MoS<sub>2</sub>, knocked-on molybdenum atom, 2H polytype, bonded to 6 S, 150-atom cell at 0 K, at r2SCAN+rVV10's lattice, kicked about 3° off [0001], 48° from pointing at a bonded neighbour, on a line that passes 0.2 Å from the S atom 4.7 Å ahead
functional: r2SCAN molecular dynamics
greatest distance of the primary recoil atom from its original site for an initial kinetic energy of 6.91 eV: 0.88 Å
greatest distance of the primary recoil atom from its original site for an initial kinetic energy of 11.9 eV: 1.39 Å
greatest distance of the primary recoil atom from its original site for an initial kinetic energy of 14.3 eV: 1.94 Å
greatest distance of the primary recoil atom from its original site for an initial kinetic energy of 15.7 eV: 2.91 Å
greatest distance of the primary recoil atom from its original site for an initial kinetic energy of 17.2 eV: 3.02 Å

AlSb (F-43m), recoiling Sb atom, bonded to 4 Al, 144-atom cell at 0 K, kicked along [0.17 -1 0.01], 48° from pointing at a bonded neighbour, on a line that passes 1.8 Å from the Al atom 4.8 Å ahead
functional: r2SCAN molecular dynamics
greatest distance of the primary recoil atom from its original site for an initial kinetic energy of 6.91 eV: 1.95 Å
greatest distance of the primary recoil atom from its original site for an initial kinetic energy of 8.29 eV: 2.33 Å
greatest distance of the primary recoil atom from its original site for an initial kinetic energy of 9.95 eV: 3.06 Å
greatest distance of the primary recoil atom from its original site for an initial kinetic energy of 11.9 eV: 3.60 Å
greatest distance of the primary recoil atom from its original site for an initial kinetic energy of 13.1 eV: 3.87 Å
greatest distance of the primary recoil atom from its original site for an initial kinetic energy of 14.3 eV: 4.55 Å

GaP (F-43m, no. 216), knocked-on gallium atom, bonded to 4 P, 144-atom cell at 0 K, kicked along [-1 -0.72 0.65], 11° from pointing at a bonded neighbour, on a line that passes 0.5 Å from the P atom 2.3 Å ahead
functional: r2SCAN molecular dynamics
greatest distance of the primary recoil atom from its original site for an initial kinetic energy of 17.2 eV: 2.76 Å
greatest distance of the primary recoil atom from its original site for an initial kinetic energy of 18.8 eV: 2.89 Å
greatest distance of the primary recoil atom from its original site for an initial kinetic energy of 20.6 eV: 3.04 Å